{"formula": "La,Al-codoped polar orthorhombic (Pca2_1) ZrO₂ with La on 3.12% and Al on 3.12% of the cation sites and compensating vacancies on 1.56% of the O sites", "case": "fully relaxed Zr₃₀LaAlO₆₃ supercell, one special quasi-random structure", "xc": "r²SCAN+rVV10", "average dynamical charge of La, Born (transverse) [e]": 4.26, "average dynamical charge of Zr, Born (transverse) [e]": 5.34, "average dynamical charge of Al, Born (transverse) [e]": 3.38, "average dynamical charge of O, Born (transverse) [e]": -2.67}
{"formula": "monoclinic P21/c HfO₂ co-doped with La (6.25%) and Nb (6.25%) on the cation sublattice", "case": "fully relaxed Hf₂₈La₂Nb₂O₆₄ supercell, one special quasi-random structure", "xc": "r²SCAN+rVV10", "average dynamical charge of La, Born (transverse) [e]": 4.33, "average dynamical charge of Hf, Born (transverse) [e]": 5.18, "average dynamical charge of Nb, Born (transverse) [e]": 6.19, "average dynamical charge of O, Born (transverse) [e]": -2.59}
{"formula": "polar orthorhombic (Pca21) ZrO2 with La on 6.25% of the cation sites and compensating vacancies on 1.56% of the O sites", "case": "(001) film at -3% biaxial strain, one quasi-random Zr30La2O63 cell", "xc": "r²SCAN+rVV10", "average dynamical charge of La, Born (transverse) [e]": 4.36, "average dynamical charge of Zr, Born (transverse) [e]": 5.36, "average dynamical charge of O, Born (transverse) [e]": -2.69}
{"formula": "t-phase (P42/nmc) ZrO₂ with La and Ga dopants on 3.12% and 3.12% of the cation sites and compensating vacancies on 1.56% of the O sublattice", "case": "fully relaxed Zr₃₀LaGaO₆₃ supercell, one special quasi-random structure", "xc": "r²SCAN+rVV10", "average dynamical charge of La, Born (transverse) [e]": 4.25, "average dynamical charge of Zr, Born (transverse) [e]": 5.41, "average dynamical charge of Ga, Born (transverse) [e]": 3.27, "average dynamical charge of O, Born (transverse) [e]": -2.70}